Within r2SCAN+rVV10, Ag on Al's site in Al2SbAs (P-4m2) (an ordered alloy) is found to have a shortest Ag–As bond length, q = -1 of 2.56 angstrom, an Ag displacement from the ideal lattice site, charge state -1 of 0.13 angstrom, a shortest Ag–As bond length, q = -2 of 2.55 angstrom and an Ag displacement from the ideal lattice site, charge state -2 of 0.13 angstrom.
the reaction CF3C(O)2CC(CF3)O* → CF3C(O)CC(CF3)O* + O* on Ir(100) was studied in optB88-vdW//rev-vdW-DF2 (remark: not checked against measurements), where its reaction energy with each species adsorbed separately equals -0.57 eV.
a bilayer of ZrSSe (Se-Zr-S from the bottom) on ZrSe2 in AbC AcB stacking (sites lettered from the bottom, anions in capitals, strained to a common lattice) was studied in optB86b-vdW (remark: not checked against measurements), where its vacuum-aligned VBM (upper-side vacuum) equals -5.513 eV and its CBM vs. vacuum (top surface) equals -5.265 eV.
C on Hf's site in 1T-HfS2 (P-3m1) was studied in r2SCAN+rVV10 with HSE06 band edges, where its zero-phonon transition energy for hole capture by the q = -2 defect equals 1.51 eV, its Franck–Condon shift for hole capture at charge -2 equals 0.80 eV, its average phonon energy for hole capture in charge state -2 equals 33 meV, its lower limit of the Huang-Rhys parameter for hole capture at q = -2 equals 24.5, its classical barrier ΔEb for non-radiative hole capture in the -2 charge state equals 0.16 eV and its spectral width of the emission at T = 300 K (h⁺ capture, initial q = -2) equals 0.51 eV.